Simulation summary

Calculations on Te substituting for S (site 1 of 2) in SnPt3S4Se4 (P-3m1) (1 in 16) with HSE06+D3(BJ) (remark: doubtful: it includes the strain energy of another functional's geometry) yield an energy of substitution of 0.24 eV.
Calculations on a substitutional Pb impurity at the In site in InSn₃ (I4/mmm) (sublattice concentration 1/8) with HSE06 (remark: doubtful) yield an energy of substitution of -0.03 eV.
Calculations on Bi substituting for Se in MgCd3Se4 (P-43m) (1 in 16) with PBEsol yield an energy of substitution of 2.89 eV.
With PBEsol, we obtain for a substitutional Zr impurity at the Ti site in TiRuAl₅ (P4/mmm) (sublattice concentration 1/4) an energy of substitution of -0.52 eV.
With r2SCAN+D3(BJ)-ATM, we obtain for a substitutional Mg impurity at the Al site (site 1 of 4) in Al₇P₆As (Imm2) (sublattice concentration 1/14) an energy of substitution of 1.36 eV.
Calculations on a substitutional Sb impurity at the S site (site 3 of 3) in Rb₂Ag₄S₃ (C2/m) (sublattice concentration 1/12) with PET-OMat-S+D3(BJ) (machine-learned potential) yield an energy of substitution of 1.93 eV.
With HSE06, we obtain for Ni substituting for Co in MgZrIrCo (F-43m) (1 in 8) (remark: doubtful: it includes the strain energy of another functional's geometry) an energy of substitution of -5.12 eV.
With PET-MAD-S 1.6 (machine-learned potential), we obtain for C substituting for N in V3Ga2N (P4132) (1 in 4) an energy of substitution of 1.41 eV.